Simulation summary

A Zn atom (bonded to 5 O; 3.93 Å from the defect) at interstitial H (charge +1; as a hydroxyl; nearest metals Zn at 2.5 Å, Ga at 2.5 Å, In at 2.6 Å, In at 3.4 Å and In at 3.4 Å) in non-crystalline InGaZnO₄ was studied in HSE06 on r²SCAN geometries (remark: such values missed their lab check; a learned potential made the glass), where its C_Q (e²qQ/h) of ⁶⁷Zn equals 14.4 MHz.